Calculated properties

tantalum monoarsenide (TaAs) (space group Pnma)
functional: DFT (PBEsol)
DOS near EF (about ±0.4 eV): 0.377 states/eV per atom

Sc5RhAg4 (space group P4/mmm), Ti substituting for Sc (next to 8 Ag), 1 in 20
functional: r2SCAN meta-GGA
DOS near EF (about ±0.4 eV): 0.768 states/eV per atom
spin polarization P close to the Fermi level: 3.67 %
net spin magnetisation per cell: 2.255 μB
largest single-site spin moment (m_max): 1.512 μB

ScRhPt2 (space group P4/mmm), neutral Sc vacancy, 32-atom cell
functional: HSE06 hybrid DFT
DOS near EF (about ±0.4 eV): 0.638 states/eV per atom

Rh5Ir5Fe2 (space group P-1)
functional: DFT-LDA
remark: not the ground state
DOS near EF (about ±0.4 eV): 1.165 states/eV per atom
spin polarization P close to the Fermi level: 4.12 %
largest single-site spin moment (m_max): 2.234 μB

PbTe3 (space group P4/nmm)
functional: DFT (PBEsol)
DOS near EF (about ±0.4 eV): 0.491 states/eV per atom

WTaC (space group P-3m1)
functional: DFT (PBEsol)
DOS near EF (about ±0.4 eV): 0.348 states/eV per atom

Co4AsSb3 (space group Pmm2)
functional: MS1
DOS near EF (about ±0.4 eV): 0.626 states/eV per atom

trinickel boride (Ni3B) (space group Cmcm), Zn dopant on a Ni site (14-fold site), 1 out of 18
functional: DFT (PBEsol)
DOS near EF (about ±0.4 eV): 0.770 states/eV per atom

Cu3SbS4 (space group Pmn21)
functional: vdW-DF2
DOS near EF (about ±0.4 eV): 0.279 states/eV per atom

ZrSn3Se8 (space group P2/m), Bi substituting for Se (site 1 of 3), 1 in 16
functional: rVV10
DOS near EF (about ±0.4 eV): 0.350 states/eV per atom

PdNi6 (space group I4/mmm), Cd substituting for Pd, 1 in 5
functional: r2SCAN+rVV10
DOS near EF (about ±0.4 eV): 1.153 states/eV per atom
spin polarization P close to the Fermi level: -73.31 %
net spin magnetisation per cell: 23.35 μB
largest single-site spin moment (m_max): 0.830 μB

Hf4ZrS9Te (space group P3m1), neutral S vacancy (site 8 of 9), 45-atom cell
functional: HSE12
DOS near EF (about ±0.4 eV): 0.222 states/eV per atom

Hf4C2SbTe (space group P-6m2), Si substituting for Sb, 1 in 4
functional: DFT (PBEsol)
DOS near EF (about ±0.4 eV): 0.334 states/eV per atom

TaWNb2Co6Al6 (space group I4mm)
functional: DFT (PBEsol)
DOS near EF (about ±0.4 eV): 0.875 states/eV per atom
spin polarization P close to the Fermi level: 0.14 %
largest single-site spin moment (m_max): 0.393 μB
excess enthalpy over a mechanical mixture of P4mm TaNbCo3Al3 and P4mm WNbCo3Al3: 0.013 meV/atom

Nb2TiGe6 (space group C222)
functional: rev-vdW-DF2
DOS near EF (about ±0.4 eV): 0.339 states/eV per atom

Ti10Si7 (space group P-31m)
functional: HSE12s
DOS near EF (about ±0.4 eV): 0.515 states/eV per atom

Al4V2Y (space group I4/mmm), neutral Y vacancy, supercell of 28 atoms
functional: optPBE-vdW
DOS near EF (about ±0.4 eV): 0.775 states/eV per atom

NiAl2O4 (space group I41/amd), Ag substituting for Ni, 1 in 4
functional: HSE06 hybrid DFT
DOS near EF (about ±0.4 eV): 0.090 states/eV per atom
spin polarization P close to the Fermi level: -70.77 %
net spin magnetisation per cell: 7 μB
largest single-site spin moment (m_max): 2.035 μB

Sc2RhGa8 (space group P4/mmm)
functional: DFT (PBEsol)
remark: doubtful: it relaxed to a cell whose proportions differ from the given one's by over 8%
DOS near EF (about ±0.4 eV): 0.330 states/eV per atom

NbRhPtCu (space group I-4m2)
functional: DFT (PBEsol)
DOS near EF (about ±0.4 eV): 0.431 states/eV per atom

Ag3HfS4 (space group P-43m), vanadium dopant on a Hf site, 1 out of 4
functional: r2SCAN meta-GGA
DOS near EF (about ±0.4 eV): 0.576 states/eV per atom

4H(a)-tantalum(IV) selenide, Sb dopant on a Ta site (site 1 of 3), 1 out of 12
functional: rVV10
DOS near EF (about ±0.4 eV): 0.645 states/eV per atom

RuNb3 (space group P4/mmm), neutral Nb vacancy (next to 4 Nb and 4 Ru), supercell of 32 atoms
functional: r2SCAN meta-GGA
DOS near EF (about ±0.4 eV): 0.717 states/eV per atom

Ni4PdSc5 (space group P4/mmm), neutral Ni vacancy (site 2 of 2), supercell of 40 atoms
functional: DFT (PBEsol)
DOS near EF (about ±0.4 eV): 0.706 states/eV per atom

TiWCo3Al3 (space group P-4m2)
functional: r2SCAN meta-GGA
DOS near EF (about ±0.4 eV): 0.564 states/eV per atom
spin polarization P close to the Fermi level: -26.81 %
largest single-site spin moment (m_max): 1.826 μB

SnIr (space group P-3m1), Sb dopant on a Sn site, 1 out of 18
functional: r2SCAN+D3(BJ)+SOC
DOS near EF (about ±0.4 eV): 0.444 states/eV per atom

W3NbS6Se2 (space group P-6m2), neutral W self-interstitial, supercell of 36 atoms
functional: DFT-LDA
DOS near EF (about ±0.4 eV): 0.218 states/eV per atom

In3Ag (space group Pm-3m)
functional: DFT-LDA
remark: doubtful
DOS near EF (about ±0.4 eV): 0.415 states/eV per atom

Zr8C3N4O (space group R-3m), Ge substituting for C, 1 in 6
functional: DFT (PBEsol)
DOS near EF (about ±0.4 eV): 0.289 states/eV per atom

GaZn3Pt4Sr2 (space group C222), Mn dopant on a Pt site (site 1 of 3), 1 out of 12
functional: DFT (PBEsol)
DOS near EF (about ±0.4 eV): 0.420 states/eV per atom
spin polarization P close to the Fermi level: -11.90 %
net spin magnetisation per cell: 3.576 μB
largest single-site spin moment (m_max): 3.641 μB

RhIrRuZr (space group Pmmm)
functional: r2SCAN meta-GGA
DOS near EF (about ±0.4 eV): 0.921 states/eV per atom
excess enthalpy over a mechanical mixture of P4/mmm ZrRuIr2 and P4/mmm ZrRuRh2: -3.829 meV/atom

CaLaCo4P4 (space group P4/mmm)
functional: DFT (PBEsol)
DOS near EF (about ±0.4 eV): 0.696 states/eV per atom
spin polarization P close to the Fermi level: 15.14 %
largest single-site spin moment (m_max): 0.497 μB